DFT results

With HSE06, we obtain for a silicon dopant on an arsenic site in rhombohedral BaLi4As2 (space group R-3m, no. 166) (substituted fraction x = 1/14) a computed largest gap near EF of 0.732 eV, a computed HOMO-LUMO energy gap ΔEHL of 0.000 eV, a total spin moment per cell of 1 μB and a maximum spin magnetic moment on a single atom of 0.286 μB. With HSE06, we obtain for the (11-20) surface of Ag6Cu (space group R-3m) (7.1 Å film) a work function of 4.05 eV.